MnCr$_{2}$CuN in P4/mmm, no. 123; DFT (r2SCAN); density of states within about 0.2 eV of the Fermi level 0.647 states/eV per atom; spin polarisation near the Fermi level 44.24 %; largest spin moment on one atom 3.343 μB
TiSn$_{2}$Se$_{6}$ in C2/m, no. 12; optB88-vdW; density of states within about 0.2 eV of the Fermi level 0.240 states/eV per atom
BaMg$_{2}$O$_{3}$ in Immm, no. 71, under an applied pressure of 8 GPa; r2SCAN+D3(BJ); static dielectric constant 12.4
scheelite LuNbO4 in I41/a; DFT-PBEsol (remark: without LO-TO splitting); highest zone-center phonon frequency 782 cm-1
Y$_{2}$O$_{2}$Se in P$\bar{3}$m1, no. 164, (0001) biaxial strain, ε = +3.6%; hybrid DFT (HSE06); calculated band gap 3.49 eV
PNO in Cc, no. 9, (001) biaxial strain, ε = -1.5%; DFT (r2SCAN); longest distance from N to its first shell of neighbours 1.555 Å; strain normal to the (001) plane 0.923 %
LaNi3Rh2 in Cmmm; DFT (r2SCAN); formation energy -0.33 eV/atom
Bi$_{2}$S$_{3}$ in R$\bar{3}$c, no. 167, [0001] axis strained uniaxially by +1.6%; rev-vdW-DF2; lowest optical phonon at the zone centre (negative if imaginary) 39.65 cm⁻¹
Sn$_{2}$AlTaO$_{6}$ in R$\bar{3}$, no. 148; hybrid DFT (HSE06); lowest optical phonon at the zone centre (negative if imaginary) -132.4 cm⁻¹
CaRuNiGa2 in I-4m2; SevenNet-l3i5 (machine-learned potential); elastic constant C44 22.05 GPa; Poisson's ratio (Hill average) 0.382; longitudinal speed of sound in a polycrystal 4.292 km/s; transverse speed of sound in a polycrystal 1.878 km/s; elastic Debye temperature 240.2 K
VN in I4$_{1}$md, no. 109; hybrid DFT (HSE06); calculated band gap 0.39 eV; vs experiment: VN (NaCl type, Fm-3m): band gap 0 eV (a metal, no gap)
Cu2In in Cmcm, at 8 GPa; hybrid DFT (HSE06); volume 14.2 Å³/atom
CsK$_{3}$Au$_{2}$BiSb in Pm, no. 6; DFT-PBEsol; shear modulus (Hill average) 6.93 GPa; Young's modulus (Hill average) 18.30 GPa; highest zone-centre vibration of the computed cell 173.1 cm⁻¹; energy of mixing from CsK3Au2Sb2 and CsK3Au2Bi2 in the Pm structure 1.227 meV/atom; Poisson's ratio (Hill average) 0.321; longitudinal speed of sound in a polycrystal 2.150 km/s
Rb2CaThSe4 in P2/m; DFT (r2SCAN); volume 32.6 Å³/atom
Mg3CdO4 in P-6m2; AM05; volume 12.6 Å³/atom
TlHgRhI6 in P312; DFT-PBEsol; bulk modulus 18 GPa